Simulation summary

| Formula | Space group | Case | Method | Remark | Work function [eV] |
|---|---|---|---|---|---|
| FeNi2Zn | Pmmm | (110) surface, 4.1 Å film | PBE | - | 4.29 |
| CrB-type molybdenum monoboride(001) slab | - | 6.1 Å thick film | PBEsol | - | 4.37 |
| monoclinic NbZrS2Te2 | No. 10 | 2D sheet, 1 ML | r2SCAN+rVV10 | - | 4.88 |
| orthorhombic VWN2(100) slab | No. 44 | 5.7 Å thick film | r2SCAN | - | 4.58 |
| monoclinic ZrSnS2Se2 | No. 10 | 2D sheet, 3L | PBE+D3(BJ) | - | 6.08 |
| MgO (magnesium oxide) | - | (001)-oriented film, approximately 8 Å thick, with Cd on the outermost Mg sites | WC | doubtful: the pseudopotential, basis or grid may have caused an error | 3.25 |
| monoclinic PtNiGe2(010) slab | No. 11 | 5.4 Å thick film | PBE | - | 4.61 |
| trigonal Pt3Se4Te2 | No. 156 | 2D sheet, 2L | r2SCAN | doubtful | 4.92 |
| tetragonal CoAgAl2(110) slab | No. 123 | 4.0 Å thick film | LDA | doubtful | 4.80 |
| hexagonal CoNi3(0001) slab | No. 194 | 4.0 Å thick film | PBEsol | - | 5.20 |
| WS2 | - | V substituting for W in a sheet, 14.3% V | PBEsol | - | 5.76 |
| tetragonal VAl(110) slab | No. 123 | 11.3 Å thick film | PBEsol | - | 4.34 |
| monoclinic Ti2SiGe(100) slab | No. 12 | 8.7 Å thick film | PBEsol | - | 3.79 |
| hexagonal Fe3Ge2(11-20) slab | No. 187 | 7.9 Å thick film | r2SCAN | doubtful | 4.65 |
| BiCrS2Br2 | Pmm2 | sheet, 2 layers | LDA | doubtful | 6.16 |
| tetragonal NiCuAl(100) slab | No. 107 | 4.4 Å thick film | LDA | - | 4.68 |
| tetragonal Ti2CoAl3(110) slab | No. 99 | 8.2 Å thick film | PBE | - | 3.85 |
| tetragonal LaNiBN(100) slab | No. 129 | 3.8 Å thick film | r2SCAN | - | 2.68 |
| monoclinic W2MoSiGe5(001) slab | No. 5 | 6.7 Å thick film | RPBE | - | 4.26 |
| orthorhombic NiAuSn8(010) slab | No. 21 | 11.4 Å thick film | r2SCAN | - | 4.21 |
| VSnSe4 | C2/m | sheet, 1 layer | LDA | - | 5.58 |
| TaNbN2 | P-3m1 | (10-10) surface, 10.0 Å film | PBEsol | - | 4.29 |
| GaS (gallium(II) sulfide) | - | Ga_S⁰ in a sheet, supercell size: 36 atoms | r2SCAN+rVV10 | doubtful | 5.15 |
| TaSe2 (tantalum diselenide) | - | 2D sheet | rSCAN | - | 5.55 |
| rhombohedral Pb2SSe(11-20) slab | No. 166 | 6.4 Å thick film | r2SCAN | - | 4.33 |
| CrAu4 | I4/m | (110) surface, 4.6 Å film | PW91 | - | 5.15 |
| tetragonal CoNiSi4(110) slab | No. 141 | 7.5 Å thick film | r2SCAN | - | 5.10 |
| Cr2SbBr2I | Pmm2 | sheet, 2 layers | rev-vdW-DF2 | doubtful | 5.40 |
| MnP | - | (100) film, about 10 Å thick, with Te for the outermost P | PBEsol | - | 4.50 |
| orthorhombic NbV(010) slab | No. 65 | 4.6 Å thick film | PBE | - | 4.42 |
| delta′-Ti2N | I41/amd | (001) surface, 8.8 Å film | PBE | - | 3.54 |
| NiAs-type AuSn(11-20) slab | - | 8.7 Å thick film | PW91 | - | 4.42 |